{"formula": "intermetallic Sr2Ag2In(100)", "sg": "#15", "case": "20.5 Å thick", "xc": "r²SCAN+D4", "work function [eV]": 2.40}
{"formula": "BaSrBiAt", "sg": "R3m", "case": "(11-20) surface, 5.0 Å film", "xc": "sX-LDA", "computed band gap [eV]": 1.12}
{"formula": "Ga5N3S3", "sg": "Pmm2", "xc": "DFT-HSE06", "computed band gap [eV]": 0.46}
{"formula": "Ba4Sc2TaSnO12", "sg": "#139", "xc": "r²SCAN+D3(BJ)-ATM", "density of states within about 0.4 eV of the Fermi level [states/eV per atom]": 0.518, "energy of mixing from Ba2ScSnO6 and Ba2ScTaO6 in the P4/mmm structure [meV/atom]": -18.20}